gas-phase reaction Ni(dmap)2 → Ni(dmap) + dmap, dmap: 1-dimethylamino-2-propoxo
functional: CCSD(T)//PBE0-D3(BJ)
remark: not checked against measurements; a ground state's spin is unsure; the program warned about an electronic state
bond dissociation enthalpy, ΔH_298: 487.8 kJ/mol

gas-phase reaction MoCl3(OH)2 → MoCl3(OH) + OH
functional: ωB97M(2)//PBE0-D3(BJ)
remark: not checked against measurements
bond dissociation enthalpy, ΔH_298: 288.3 kJ/mol

gas-phase reaction ZrH(OMe)3 → Zr(OMe)3 + H
functional: PBE0-D3(BJ)
remark: not checked against measurements
bond dissociation enthalpy, ΔH_298: 298.1 kJ/mol
reaction entropy change at 298 K, 1 bar: 127 J/(mol K)

gas-phase reaction Mo(NH2)4 → Mo(NH2)3 + NH2
functional: ωB97M-V//PBE0-D3(BJ)
remark: not checked against measurements
bond dissociation enthalpy, ΔH_298: 296.9 kJ/mol
G(products) − G(reactants) at 298 K and 1 bar: 242 kJ/mol
G(products) − G(reactants) at 500 K and 1 bar: 204 kJ/mol
G(products) − G(reactants) at 700 K and 1 bar: 166 kJ/mol